{"formula": "orthorhombic CrNi2Ru", "sg": "Pmmn, No. 59", "xc": "r2SCAN", "plasma frequency [eV]": 2.45, "rms Fermi velocity [×10⁵ m/s]": 1.63, "resistivity times mean free path [×10⁻¹⁶ Ω m²]": 15.3, "lowest plasma frequency [eV]": 2.16, "highest plasma frequency [eV]": 2.63, "resistivity times mean free path along best axis [×10⁻¹⁶ Ω m²]": 13.6}